According to DFT-LDA, hexagonal VMo2CrN4 in P-6m2, #187 (remark: doubtful: it includes the strain energy of another functional's geometry) has a ΔH_f of -1.07 eV atom⁻¹.
At the r²SCAN level, tetragonal ordered Ta0.5Nb0.5S2 in I41md, #109 shows a ΔH_f of -1.08 eV atom⁻¹.
According to GGA-PBEsol, tetragonal Sr4IrPt3Si4 in I-42m, #121 has a ΔH_f of -0.76 eV atom⁻¹.
According to HSE, tetragonal CdZn4S4Se in I-4m2, #119 has a ΔH_f of -0.90 eV atom⁻¹.
According to GGA-PBEsol, IrCoGe2 in P4/mmm has a ΔH_f of -0.06 eV atom⁻¹.
At the HSE level, WMo3Ru4 in P-6m2 (remark: doubtful: it includes the strain energy of another functional's geometry) shows a ΔH_f of 0.12 eV atom⁻¹.
At the SCAN+rVV10 level, rhombohedral ZrInSeS in R3m, #160 (remark: doubtful: it includes the strain energy of another functional's geometry) shows a ΔH_f of -1.21 eV atom⁻¹.
At the HSE level, In5Sn6 in C2/m (remark: doubtful: it includes the strain energy of another functional's geometry) shows a ΔH_f of 0.11 eV atom⁻¹.